DFT results

formula  symmetry  system  theory  remark  total magnetization of the cell [Bohr magnetons]  highest spin magnetic moment among all atomic sites [Bohr magnetons]
Rb3K2CuSb2  R-3m  Ca substituting for Rb (next to 3 Cu, 4 K, 4 Rb and 3 Sb), 1 in 12  DFT-PBEsol  doubtful: the moment doesn't fit the electron count, so bands are partly filled on this k-mesh  0.750  0.111